Simulation summary

## clean Mo(110), band of the antisymmetric Mo-N stretch of NH2 bonded to two Mo (one mode per cell) at the reacting site before the step NH2* → NH* + H* (earlier: NH2 is adsorbed alone), in-plane cell area of 1.1 nm²
DFT-PBEsol results
mean length of the stretching bonds: 2.156 Å

## indium zinc oxide (amorphous, 1 In per 2 Zn), O atom (bonded to 1 In and 3 Zn at 1.96 to 2.06 Å), sample 4, generated by quenching, no defect introduced
LAK on r2SCAN geometries results
remark: such values missed their lab check; a learned potential made the glass; the sign means little, as η is near 1
quadrupole coupling C_Q of ¹⁷O: -2.03 MHz

## indium gallium oxide (amorphous, 2 In per 1 Ga), Ga atom (neighbours O at 1.82, 1.85 and 1.86 Å; H at 1.57 Å; nearest metal Ga at 3.14 Å; 1.57 Å from the defect) at an O vacancy holding one H (charge -1; as H on metal; the missing O was bonded to 1 In and 2 Ga; nearest metals In at 1.7 Å, Ga at 1.9 Å, Ga at 2.4 Å, In at 3.2 Å and Ga at 3.4 Å)
DFT-r2SCAN results
remark: not checked against measurements; a learned potential made the glass; it may ionize in a larger cell; metals trap two of the electrons, and in HSE06 such forms are almost never as stable as charge +1; without the cell's charged background, about 0.2 eV higher per unit of positive charge; with the core hole its sign may differ
initial-state Ga 1s binding-energy shift (relative to its element's mean in the defect-free film): -0.16 eV
initial-state Ga 1s binding-energy shift (relative to the same atom without the defect): -0.05 eV

## gallium(III) nitride, N vacancy defect neighboring S on the N site (v_N–S_N), most stable geometry for each charge state
DFT-HSE06 results
remark: not checked against measurements
change in formation energy at a hydrostatic volume change of -1.5% (charge 0): 206 meV
change in formation energy at a hydrostatic volume change of +1.5% (charge 0): -211 meV
change in formation energy at -2% biaxial strain in the (001) plane (charge 0): 184 meV
change in formation energy at +2% biaxial strain in the (001) plane (charge 0): -334 meV
change in formation energy at -1% strain under uniaxial stress along [100] in the most favourable orientation (charge 0): -53 meV
change in formation energy at +1% strain under uniaxial stress along [100] in the most favourable orientation (charge 0): -98 meV